{"compound": "bare Cu(111)", "system": "surface Cu atom (bonded to 9 Cu, and to O of the adsorbate; 0.1 Å above the adsorbate-free surface's top heavy atom; one of 2 alike) beside intact adsorbed NO2, coverage 1.14 per nm²", "method": "r2SCAN+rVV10", "smallest bonded Cu–Cu distance [Å]": 2.53, "largest bond length d(Cu–Cu) [Å]": 2.56, "Cu–O(ads) bond length [Å]": 1.99}